First-principles data

At the ωB97M-V without VV10//ωB97X-D3(BJ) level, gaseous Mo(iPrCp) (name: (isopropylcyclopentadienyl)molybdenum) shows a permanent electric dipole moment of 1.18 D. At the rev-vdW-DF2 level, gaseous Ba(C11H21N2)2 (C11H21N2 has SMILES CC(=CC(C)=NC(C)C)[N-]C(C)C) (from the crystal with space group C2/c, 2 formula units per primitive cell, hypothetical packing copied from the Sr analogue) shows a dipole moment magnitude of 0.34 D, an average barium–nitrogen bond length of 2.658 Å and an average barium–carbon bond length of 3.190 Å. According to ωB97M-V without VV10//ωB97X-D3(BJ), gaseous ZnBr2 (name: zinc dibromide) has a permanent electric dipole moment of 0.00 D. According to PBE0-D3(BJ), gaseous SiCl3(NHEt) has a total dipole moment of 2.70 D, an energy of the highest-lying occupied molecular orbital of -7.61 eV, a calculated ΔE_HOMO-LUMO of 7.20 eV, a zero-point correction of 233.4 kJ mol⁻¹, a standard entropy S° at 298 K of 420 J/(mol K) and a strongest infrared absorption peak, harmonic wavenumber of 586 1/cm. At the scalar-relativistic r2SCAN level, a single gas-phase pair of neutral Ne and Al atoms (sign convention: + for a positive Al end, state: lowest found) shows a dipole moment at a separation of 0.1 Å of 2.35 D, a dipole moment at a separation of 0.15 Å of -1.14 D, a dipole moment at a separation of 0.2 Å of -1.33 D, a dipole moment at a separation of 0.25 Å of -1.89 D, a dipole moment at a separation of 0.3 Å of -2.44 D and a dipole moment at a separation of 0.35 Å of -2.74 D. At the PBE0-D3(BJ) level, gaseous Fe(CO)4(NMe3) shows a total dipole moment of 5.14 D, an energy of the highest-lying occupied molecular orbital of -6.29 eV, a calculated ΔE_HOMO-LUMO of 5.00 eV, a zero-point correction of 417.6 kJ mol⁻¹, a standard entropy S° at 298 K of 491 J/(mol K) and a strongest infrared absorption peak, harmonic wavenumber of 2045 1/cm. At the ωB97M-V without VV10//ωB97X-D3(BJ) level, gaseous SiCpF (name: (cyclopentadienyl)fluorosilicon) shows a permanent electric dipole moment of 1.35 D. According to PBE0-D3(BJ), gaseous [MoBr5]2 (remark: a ground state's spin is unsure) has a total dipole moment of 0.00 D, an energy of the highest-lying occupied molecular orbital of -7.57 eV, a calculated ΔE_HOMO-LUMO of 2.24 eV, a zero-point correction of 25.5 kJ mol⁻¹, a standard entropy S° at 298 K of 698 J/(mol K) and a strongest infrared absorption peak, harmonic wavenumber of 272 1/cm. At the PBE0-D3(BJ) level, gaseous PH2(OH) shows a total dipole moment of 0.69 D, an energy of the highest-lying occupied molecular orbital of -7.36 eV, a calculated ΔE_HOMO-LUMO of 6.64 eV, a zero-point correction of 82.9 kJ mol⁻¹, a standard entropy S° at 298 K of 251 J/(mol K) and a strongest infrared absorption peak, harmonic wavenumber of 2373 1/cm. At the ωB97M-V without VV10//ωB97X-D3(BJ) level, gaseous GeMe2F (name: fluorodimethylgermanium) shows a permanent electric dipole moment of 2.67 D. According to PBE0-D3(BJ), gaseous WCl5I has a total dipole moment of 0.67 D, an energy of the highest-lying occupied molecular orbital of -8.11 eV, a calculated ΔE_HOMO-LUMO of 2.97 eV, a zero-point correction of 19.3 kJ mol⁻¹, a standard entropy S° at 298 K of 447 J/(mol K) and a strongest infrared absorption peak, harmonic wavenumber of 372 1/cm. At the ωB97M-V without VV10//ωB97X-D3(BJ) level, gaseous HfCl2(OH) (name: dichloro(hydroxo)hafnium) shows a permanent electric dipole moment of 2.75 D.